Calculated properties

| Compound | System | Method | Remark | Harmonic O-H stretch wavenumber [cm-1] | O-H bond length [Å] | Bader charge of H [e] |
|---|---|---|---|---|---|---|
| H interstitial in amorphous In-Al-Zn-O (In:Al:Zn = 3:1:2) | -1 charge state, OH with O bonded to Al×2 (1.77/1.95 Å), d(H···O) = 1.69 Å to the next O | DFT (r2SCAN) | a learned potential made the glass; this method's wavenumbers just missed their lab check | 3329 | 0.981 | 0.60 |